At the r2SCAN with spin–orbit coupling level, Sr6N3HCl2 in P-3m1, #164 shows a VB spin splitting of 0.00 meV, an α (VB spin splitting) of 0.00 eV Å, a SOC-induced conduction-band spin splitting of 0.00 meV and a conduction-band spin-splitting constant α of 0.00 eV Å.
At the r2SCAN with spin–orbit coupling level, MgCdGe2O6 in C2/c, #15 shows a VB spin splitting of 0.00 meV, an α (VB spin splitting) of 0.00 eV Å, a SOC-induced conduction-band spin splitting of 0.00 meV and a conduction-band spin-splitting constant α of 0.00 eV Å.